DFT results

monoclinic ordered Sn0.5Si0.5O2 in P2_1, strained +5.4% in shear between [100] and [010]; DFT-PBEsol; mean distance to the nearest neighbour: 1.745 Å; shortest distance from Sn to its first shell of neighbours: 1.937 Å; longest distance from Sn to its first shell of neighbours: 2.184 Å
orthorhombic CoAgSnSb in Pmn2_1, using the CoAgGaSb cell parameters; DFT-PBE; mean distance to the nearest neighbour: 2.614 Å; mean distance from the Sn site to its 6 nearest neighbours: 2.684 Å
orthorhombic Ga2B2N3Sb in Amm2, using the Al2B2N3Sb cell parameters; DFT-PBE; mean distance to the nearest neighbour: 1.678 Å; mean distance from the Ga site to its 2 nearest neighbours: 1.877 Å
orthorhombic WCrO6 in Cmm2, strained +3.6% in shear between [010] and [001]; DFT-PBE; mean distance to the nearest neighbour: 1.717 Å; shortest distance from W to its first shell of neighbours: 1.774 Å; longest distance from W to its first shell of neighbours: 2.164 Å
hexagonal AuIn3 in P6_3/mmc, using the NiIn3 cell parameters; DFT-PBEsol; mean distance to the nearest neighbour: 2.767 Å; mean distance from the Au site to its 8 nearest neighbours: 2.800 Å
AlPSe3 in R-3, on the lattice of FePSe3; r²SCAN+rVV10; mean distance to the nearest neighbour: 2.349 Å; mean distance from the Al site to its 6 nearest neighbours: 2.499 Å
GeCrTe3, two-dimensional (2D) nanosheet, strained +1% along both in-plane axes; DFT-PBE; mean distance to the nearest neighbour: 2.621 Å; height between the outermost atoms: 3.409 Å; shortest distance from Cr to its first shell of neighbours: 2.782 Å; longest distance from Cr to its first shell of neighbours: 2.782 Å
tetragonal RuCuAl4 in I422, uniaxially strained by +1% along [110], zero transverse strain; DFT-PBE; mean distance to the nearest neighbour: 2.576 Å; shortest distance from Cu to its first shell of neighbours: 2.572 Å; longest distance from Cu to its first shell of neighbours: 2.586 Å